DFT results

When Na_Cd in ordered Cs₀.₅Rb₀.₅CdSb [P4mm, No. 99] (substituted fraction x = 1/8) is calculated with DFT-PBEsol, the N(E) within ~0.4 eV of EF is 0.280 states/eV per atom. When v_In[0] (site 3 of 3) in ordered In₀.₃₇₅Ga₀.₅Al₀.₁₂₅N [R3m, No. 160] (supercell of 48 atoms) is calculated with DFT-r2SCAN, the total spin moment ms of the cell is 3 μ_B and the max. atomic spin moment ms is 0.626 μ_B. When AgAuPdSc(1 0 0) [I4̄m2, No. 119] (d_slab = 4.0 Å) is calculated with DFT-HSE06 (remark: doubtful), the N(E) within ~0.2 eV of EF is 0.412 states/eV per atom. We ran PET-OMAD-S (machine-learned potential) on Hf4Cu3AgGe8 [I-42m] and found that its speed of sound (shear waves, polycrystal) is 2.510 km/s and its Debye temperature from elastic constants is 328.7 K. We ran r²SCAN+D3(BJ) on Liᵢ[0] in Pt₃SeS₃Te₂ [P3m1, No. 156] (supercell of 36 atoms) and found that its maximum host-atom displacement Δr_max is 0.262 Å. When Ge_Al (site 2 of 2) in Al₄Cu₁₅Ag [P4/mmm, No. 123] (12.5% Ge-doped) is calculated with r²SCAN+rVV10, the N(E) within ~0.4 eV of EF is 0.267 states/eV per atom. When InPd₄Y₅(1 0 1) [P4/mmm, No. 123] (d_slab = 6.9 Å) is calculated with DFT-PBEsol, the ⟨dNN⟩ is 2.833 Å, the film thickness (nucleus to nucleus) is 6.108 Å and the separation of the closest pair of atoms is 2.739 Å. We ran DFT-HSE06 on AlWO₄ [C2/m, No. 12] and found that its computed largest energy gap near the Fermi level is 2.342 eV and its computed energy gap between occupied and unoccupied states is 2.342 eV. We ran DFT-PBEsol on C_As in Ba₂CdAsBi [Cmc2₁, No. 36] (substituted fraction x = 1/6) and found that its substitution energy E_sub is 4.65 eV. We ran DFT-r2SCAN on W₂VGeSi₅(1 0 0) [Fmm2, No. 42] (d_slab = 6.8 Å) and found that its net magnetization is 0.24 μ_B/atom. When Pb substituting for Bi in half-Heusler ScNiBi [F-43m] (1 in 8) is calculated with r²SCAN+SOC, the computed energy gap between occupied and unoccupied states is 0.000 eV. We ran DFT-r2SCAN on AlZrSc₂C [P4/mmm, No. 123] and found that its N(E) within ~0.4 eV of EF is 0.383 states/eV per atom. When Pt2Pd9Cu [P4/mmm] is calculated with PET-MAD-S 1.6 (machine-learned potential), the G_Hill is 48.41 GPa, the Young's modulus (Voigt–Reuss–Hill average) is 133.4 GPa, the elastic stiffness constant C11 is 218.3 GPa, the elastic stiffness constant C12 is 163.8 GPa, the elastic stiffness constant C13 is 162.8 GPa and the elastic stiffness constant C33 is 223.4 GPa. When I_Se in 2H-niobium diselenide [P6₃/mmc, No. 194] (substituted fraction x = 1/16) is calculated with r²SCAN+D3(BJ), the length of lattice vector a is 3.474 Å, the c is 12.79 Å, the avg. dopant–NN distance (3 neighbors) is 2.855 Å and the volume change per atom is 2.672 %. When Ti₈Si₂C₃N [Cm, No. 8] is calculated with DFT-HSE06, the N(E) within ~0.4 eV of EF is 0.322 states/eV per atom and the energy of mixing ΔE_mix (reference states: Ti₄SiN₂ and Ti₄SiC₂, both in space group Cmcm) is -7.910 meV/atom. When a neutral Co vacancy in Sc2IrCo [Fm-3m] (32-atom cell) is calculated with DFT-r2SCAN, the N(E) within ~0.4 eV of EF is 0.439 states/eV per atom, the spin polarisation in the vicinity of the Fermi level is -10.07 %, the total spin moment ms of the cell is 2.533 μ_B and the max. atomic spin moment ms is 1.312 μ_B. When Ta_Al[0] (next to 8 Al, 1 Nb, 1 Ta and 2 W) in Al₉WNbTa [Fmm2, No. 42] (supercell of 36 atoms) is calculated with DFT-HSE06, the N(E) within ~0.4 eV of EF is 0.206 states/eV per atom. When Ga_As[0] (site 1 of 3) in ordered Ga₀.₆₂₅Al₀.₃₇₅P₀.₆₂₅As₀.₃₇₅ [Pm, No. 6] (supercell of 32 atoms) is calculated with DFT-r2SCAN, the mean outward NN displacement Δr around the defect is 0.029 Å and the maximum host-atom displacement Δr_max is 0.093 Å. When Mo_Ti (site 1 of 7) in WTi₇C₆N₂ [Pm, No. 6] (substituted fraction x = 1/14) is calculated with r²SCAN+rVV10, the N(E) within ~0.4 eV of EF is 0.323 states/eV per atom. We ran DFT-HSE06 on Rh₅Hf₄Sc [P4/mmm, No. 123] and found that its N(E) within ~0.2 eV of EF is 0.657 states/eV per atom. We ran DFT-HSE06 on Fe substituting for Co in Co2Al3Si [Fd-3m] (1 in 8) and found that its N(E) within ~0.4 eV of EF is 0.201 states/eV per atom. We ran DFT-HSE06 on La4PtPd3 [Pmm2] and found that its N(E) within ~0.4 eV of EF is 0.614 states/eV per atom. We ran DFT-r2SCAN on vanadium substituting for Cr (site 3 of 7) in Cr₁₃Mo₃ [Amm2, No. 38] (substituted fraction x = 1/26) and found that its N(E) within ~0.4 eV of EF is 0.691 states/eV per atom. We ran TM on In₅Rh₄Ir(1 0 1) [P4/mmm, No. 123] (d_slab = 12.2 Å) (remark: doubtful: it includes the strain energy of another functional's geometry) and found that its surface energy γ is 2.23 J m⁻². We ran PET-OMat-S (machine-learned potential) on the (110) surface of Ir2ZnAl [Fm-3m] (12.7 Å film) and found that its surface energy γ is 1.92 J m⁻². We ran DFT-PBEsol on the (0 1 0) surface plane of aluminum antimonide (AlSb) [Cm, No. 8] (d_slab = 4.8 Å) and found that its electron work function is 3.89 eV. Experiment gives AlSb (zincblende, F-43m) a work function of 4.86 eV. We ran DFT-r2SCAN on Ti_Ta[0] (site 1 of 2) in ordered TiTa₀.₇₅Nb₀.₂₅C₂ [P1̄, No. 2] (32-atom simulation cell, with respect to the elemental phases) and found that its defect formation enthalpy ΔHf is -0.60 eV. When ordered Hf₀.₅Ti₀.₅S₂ [P2₁, No. 4] is calculated with DFT-PBEsol, the computed E_gap is 0.18 eV. We ran r²SCAN+D3(BJ)-ATM on CuPdSc(1 0 0) [Cmcm, No. 63] (d_slab = 8.5 Å) and found that its electron work function is 4.13 eV. We ran GAM on N_C (site 5 of 6) in Mo₃TiSi₂C₆ [P3m1, No. 156] (substituted fraction x = 1/24) (remark: doubtful: the cells may differ in a second way, such as a distortion that only some of them made, so their differences needn't come from the stated change) and found that its N(E) within ~0.4 eV of EF is 0.433 states/eV per atom. We ran DFT-HSE06 on Zn₂Au₂YSr(112̄0) [P3̄m1, No. 164] (d_slab = 9.1 Å) (remark: doubtful: it includes the strain energy of another functional's geometry) and found that its surface energy γ is 0.98 J m⁻². We ran DFT-HSE06 on Pd_Mg[0] in ordered Mg₀.₂₅Zn₀.₇₅Pd [P4/mmm, No. 123] (32-atom simulation cell, with respect to the elemental phases) (remark: doubtful: it includes the strain energy of another functional's geometry) and found that its defect formation enthalpy ΔHf is 0.97 eV.